HSE predicts that tetragonal PtSe (P42/mmc, tetragonal) has a calculated smallest direct band-gap energy E_g,dir of 1.32 eV, a D_calc of 10.53 g/cm^3 and a decomposition energy (negative if stable) of -58 meV/atom.
DD-RSH-CAM with spin-orbit coupling gives PtSi3P2 (P1) a calculated bandgap of 0.78 eV.
r²SCAN gives Ca3Al2P4 (C2/c) an average volume per atom of 22.3 Å³/atom.
r2SCAN+rVV10 predicts that orthorhombic BaSi2O2N2 (Pbcn, orthorhombic) has a net spin moment of 0.00 μB/atom.
HSE gives tetragonal Ba2HCl2F (P4/nmm, tetragonal) a calculated smallest direct band-gap energy E_g,dir of 5.01 eV.
the RPA on a second structure type (on r2SCAN's orbitals) predicts that cubic CuCdP (F-43m, cubic) has a relative energy of the ZrBeSi-type phase in the random-phase approximation of -58 meV/atom.
r²SCAN gives hexagonal Hf3Ti2Ga3 (P63/mcm, hexagonal) an E_f of -0.56 eV per atom.
r²SCAN predicts that the orthorhombic ScAsO3(001) surface (Pnma, orthorhombic) has a surface energy γ of 0.28 J m-2.
r2SCAN+rVV10 predicts that the tetragonal ordered LiSn0.5Si0.5S2(101) surface (I-42m, tetragonal) has an ionization potential (IP) of 5.39 eV.
r²SCAN predicts that Cu2CdSiTeS3 (Cm) has a modulus of elasticity in shear of 28 GPa and an elastic modulus (E) of 74 GPa.
r2SCAN+rVV10 predicts that monoclinic silicon phosphide (SiP) (C2/m, monoclinic) has an E_f of -0.17 eV per atom. As measured, SiP (Cmc21) has a formation enthalpy of -15 kcal/mol.
r²SCAN gives the orthorhombic Sc4Ni3Si(001) surface (Pmm2, orthorhombic) (treated as non-magnetic) a surface energy γ of 1.09 J m-2.
r²SCAN gives orthorhombic Ba2SeO5 (Fmm2, orthorhombic) a D_calc of 5.14 g/cm^3 and a cohesive energy E_c of 4.67 eV per atom.
r²SCAN gives the monoclinic LaZrTa3O11(110) surface (C2, monoclinic) a surface energy γ of 1.36 J m-2.
r²SCAN predicts that orthorhombic Mn6FeCo5 (Immm, orthorhombic) has an average volume per atom of 11.8 Å³/atom.
r²SCAN predicts that hexagonal EuHg3 (P63/mmc, hexagonal) has a maximum local magnetic moment of 6.89 μB, a volume magnetization μ_0M of 0.00 T, a spin polarization ratio at the Fermi energy (absolute value) of 0.00 % and an E(lowest non-FM order) − E(FM) of -11 meV per magnetic atom.